Computed values

## gallium arsenide, Pt at the Ga position, charge 0, spin 3/2, about Td symmetry, nucleus: As with 1 Pt at 2.44 Å and 3 Ga at 2.45 to 2.46 Å, 2.44 Å from the atom with the most spin, mean of 4 alike
DD-PBE0 on HSE06 geometries results
remark: the ground state is unsure
quadrupole coupling eQVzz/h of ⁷⁵As: 18.0 MHz
net spin on the atom (in its Voronoi cell): 0.240 electrons